Simulation summary

zinc blende SiC, C–N defect pair (CSi–NC), 3C polytype, charge 0, spin 1/2, about C3v symmetry, nucleus: C with 4 Si at 1.88 to 1.89 Å, 5.12 Å from the atom with the most spin by DD-PBE0 on HSE06 geometries → isotropic ¹³C hyperfine coupling constant 11.3 MHz, dipolar ¹³C hyperfine coupling constant T (A∥ = a_iso + 2T) 0.12 MHz, net unpaired spin inside the atomic Voronoi polyhedron 0.003 electrons
C (Fd-3m), Al on C's site next to S on C's site, charge 0, spin 1/2, about Cs symmetry, nucleus: C with 4 C at 1.48 to 1.55 Å, 2.64 Å from the atom with the most spin, mean of 2 alike by HSE06 → isotropic ¹³C hyperfine coupling constant 9.26 MHz, dipolar ¹³C hyperfine coupling constant T (A∥ = a_iso + 2T) 2.89 MHz, net unpaired spin inside the atomic Voronoi polyhedron 0.024 electrons, atomic s spin population ρ_s (PAW sphere) 0.001 electrons, site-projected net spin of p character (PAW sphere) 0.005 electrons
sapphire (Al2O3), C–La defect pair (CAl–LaAl), charge 0, spin 1/2, about C1 symmetry, nucleus: C with 3 O at 1.34 to 1.42 Å, part of the defect and with the most spin by HSE06 → isotropic ¹³C hyperfine coupling constant 677 MHz, dipolar ¹³C hyperfine coupling constant T (A∥ = a_iso + 2T) 74.2 MHz, net unpaired spin inside the atomic Voronoi polyhedron 0.688 electrons, atomic s spin population ρ_s (PAW sphere) 0.098 electrons, site-projected net spin of p character (PAW sphere) 0.374 electrons